First-principles data

CsTaSe3 in P63/mmc by HSEsol => V/N 30 A^3/atom
Cs8MoAs14S4 in C2 by HSE06 hybrid DFT => calculated minimum direct band gap 0.66 eV, calculated Eg^SOC 0.64 eV
Co2Ru5 in P-6 by r2SCAN meta-GGA => mass density 11.61 g/cm^3, decomposition energy (negative if stable) 135 meV atom⁻¹, E_coh 5.71 eV/atom, N(EF) 0.96 per eV per atom
NaTiSe2 in R-3m, u: 3.8, j: 0.53, bands: r2scan, kelvin: 760 by r2SCAN+DMFT on the frontier bands at 760 K with U = 3.8 eV and J = 0.53 eV, paramagnetic => paramagnetic-state persistent on-site moment (one Cartesian component) from dynamical mean-field theory on the frontier bands 1 μB
double perovskite Cs2KAgF6 by r2SCAN meta-GGA => formation enthalpy -2.4 eV/atom
CaFeScO4 in Pmc21 by r2SCAN+U => calculated bandgap energy 2.1 eV
CuReN2 in P63/mmc by the RPA on the volume (on r2SCAN's orbitals) => RPA atomic volume 10.70 A^3/atom
Pb2SbBr in R-3m, (0001) facet by r2SCAN meta-GGA => E_surf 0.2 J m-2
calcio-olivine (Ca2SiO4), (1 0 0) facet by r2SCAN meta-GGA => E_surf 1.1 J m-2
MgTeO3 in R-3 by r2SCAN meta-GGA => K0 28 GPa
Fe2(SeO3)3 in P1 by r2SCAN+U+rVV10 => net magnetic moment μ 0.0 μB/atom
Sr3VSb3 in Pnma by r2SCAN meta-GGA => V/N 35 A^3/atom